formula	symmetry	case	method	remark	highest phonon wavenumber at q = 0 (without LO–TO splitting) [cm-1]
monoclinic CdCa4SrSe6	C2/m, monoclinic	-3.6% biaxial strain parallel to (010)	r²SCAN	without LO-TO splitting	248
trigonal Al2GaInP4	P3m1, trigonal	-	GGA-PBEsol	without LO-TO splitting	440
rhombohedral SrBaSe2O8	R-3, rhombohedral	-	HSE	without LO-TO splitting	926
GaMo2C MAX phase	-	-	HSE	without LO-TO splitting	645
RhPdZnAl	P4mm	-	PET-MAD-S 1.6 (machine-learned potential)	without LO-TO splitting	331
trigonal SnGe2STe2	P3m1, trigonal	under 4 GPa pressure	r²SCAN	without LO-TO splitting	224
K2MnCl4Br2	I4/mmm	-	r²SCAN	without LO-TO splitting	349
tetragonal InTlTe2	I4/mcm, tetragonal	under 4.5 GPa pressure	r²SCAN	without LO-TO splitting	201